DFT results

Compound, System, Method, Remark, Stable charge state across the Si0.25Ge0.75 band gap [e]
near-interface O vacancy at SiO2 on fully relaxed Si0.25Ge0.75(001), 0.0 angstroms inside the SiO2 (amorphous) from interface 1, HSE, one site in one model; shallow levels aren't counted, 0.00